Compound  Case  Functional  Remark  Result
substrate-free HfO$_2$ film 6 cation layers thick, cut parallel to the (111) plane of the monoclinic P21/c crystal  bare, doped with 2 N for O and 1 O vacancy per 49 Å² cell, dopants in the middle layers  r2SCAN on r2SCAN+rVV10 geometries  not checked against measurements  solution energy (taking up NH3 and giving off H2O) 3.318 eV per N; magnitude of the change on doping in the vacuum-level step 0.02 eV
amorphous In-Ga oxide (In:Ga = 3:1)  Ga atom (bonded to 5 O; 2.77 Å from the defect) at an O vacancy holding one H (charge -1; as H on metal; the missing O was bonded to 3 In and 1 Ga; nearest metals Ga at 1.7 Å, In at 1.9 Å, In at 2.4 Å, In at 2.5 Å and In at 3.6 Å)  LAK on r2SCAN geometries  such values missed their lab check; a learned potential made the glass; it may ionize in a larger cell; metals trap two of the electrons, and in HSE06 such forms are almost never as stable as charge +1  quadrupole coupling C_Q of ⁷¹Ga 6.2 MHz